{"compound": "missing O atom with added F near the SiO2/Si(001) interface (model 2)", "system": "0.8 Å into the Si from interface 1", "method": "r2SCAN", "remark": "one site in one model; shallow levels aren't counted; the passivant doesn't stay bonded at the defect", "equilibrium charge state at EF = E_VBM of Si [e]": 1, "stable charge state at the Si CBM [e]": -1}